r2SCAN on r2SCAN+rVV10 geometries gives a Br atom (bonded to 2 Ni and Al of the surface) of reacted SiBr4 (split into Br3Si (on Al and Ni) and Br (on Al and Ni)) on clean NiAl(110) (coverage 1.08 per nm²) (remark: other products may be lower) a Bader charge of Br (ground state) of -0.59 e, a Bader charge of Br (with the core hole, counting its charge) of -0.08 e and an adsorbate's gain of Bader electrons with the core hole (which overstates the charge transfer) of 0.56.
r2SCAN on r2SCAN+rVV10 geometries gives a Br atom (in BBr2; bonded to B, and to Cu of the surface) of reacted BBr3 (split into BBr2 (on Cu) and Br (on Cu)) on pristine copper (111) substrate (coverage 1.14 per nm²) (remark: other products may be lower) a Bader charge of Br (ground state) of -0.50 e, a Bader charge of Br (with the core hole, counting its charge) of 0.00 e and an adsorbate's gain of Bader electrons with the core hole (which overstates the charge transfer) of 0.70.
r2SCAN on r2SCAN+rVV10 geometries predicts that a Br atom (in Br3Hf; bonded to Hf; accepting an H bond from O; Br-Hf 2.56 Å; one of 2 alike) of the adsorbed product of the step O-H* + HfBr4 → O-HfBr3* + HBr on hydroxylated α-Al2O3(0001) (15.3 bridging OH/nm²) (coverage 0.73 per nm²) (remark: the product may have lower forms) has a Bader charge of Br (ground state) of -0.64 e, a Bader charge of Br (with the core hole, counting its charge) of 0.09 e, an adsorbate's gain of Bader electrons with the core hole (which overstates the charge transfer) of 0.18 and a range of the initial-state Br 3d5/2 shifts over the like atoms (highest less lowest) of 0.14 eV.
r2SCAN on r2SCAN+rVV10 geometries gives a Br atom (bonded to 3 F) of gaseous bromine trifluoride (BrF3) (isolated molecule) a Bader charge of Br (ground state) of 1.53 e and a Bader charge of Br (with the core hole, counting its charge) of 1.75 e.